DFT results

the reaction CH3OH* → CH2OH* + H* on Al-terminated Ni2Al3(10-11) / rev-vdW-DF2 / C-H distance in the transition state (breaking bond) 1.51 Å / magnitude of the transition state's imaginary frequency (rigid slab) 1308 cm-1 / net Bader charge on the adsorbate in the transition state -0.95 e / zero-point correction to the forward barrier -0.20 eV
OsAl (Pm-3m), dissolved Hf, rich limits set by the pure elements or spontaneous vacancies, ignoring other compounds / RPBE on r²SCAN geometries (remark: the same calculation in r2SCAN missed its lab check) / equilibrium activation energy of diffusion by Al vacancies, from its most stable site (Os-rich) 5.87 eV / equilibrium activation energy of diffusion by Al vacancies, from its most stable site (Al-rich) 6.86 eV